ωB97M-V/SMD//B3LYP-D4 gives the second intermediate in the aqueous cleavage of the Hf-O bond of HfF3-OSi(OH)3 (a cluster model of a silicate of Hf) by HF2⁻ (3 further explicit waters, etchant at 1 mol/L, a path on which the metal first binds the new group; at this point: with the bond whole and a new group other than water on the metal) a Hf-O Wiberg bond order (bond to the leaving group) of 0.64 and an intrinsic atomic orbital charge on the leaving O of -1.00 e.

ωB97M-V/SMD//B3LYP-D4 predicts that the first intermediate of Hf–O bond scission in Hf(OH)F2-OHf(OH)3 (HfO2 cluster model) by aqueous HF2⁻ (3 further explicit waters, etchant at 1 mol/L, a path on which the metal first binds the new group; at this point: with the bond whole and a new group other than water on the metal) has a Hf-O Wiberg bond order (bond to the leaving group) of 0.49, an intrinsic atomic orbital charge on the central Hf of 1.84 e and an intrinsic atomic orbital charge on the leaving O of -0.82 e.

ωB97M-V/SMD//B3LYP-D4 predicts that TS1 (Hf(OH)3-OHf(OH)3 + H3PO4, Hf–O cleavage, HfO2 cluster model, aq.) (1 further explicit water, etchant at 1 mol/L, a path on which the metal first binds the new group; at this point: Hf-O forms) has a Hf-O Wiberg bond order (bond to the leaving group) of 0.88, an intrinsic atomic orbital charge on the central Hf of 1.86 e, an intrinsic atomic orbital charge on the leaving O of -0.84 e and a Hf-O Wiberg bond order (forming bond) of 0.06.